Simulation summary

- La3Co4Si2B2Br (P4/mmm): r²SCAN density 6.40 g/cm³, energy above competing phases 56 meV/atom, cohesive energy 5.18 eV/atom, states at Fermi level 0.55 per eV per atom
- Ac2PtSn6 (No. 65): r²SCAN volume 29.4 Å³/atom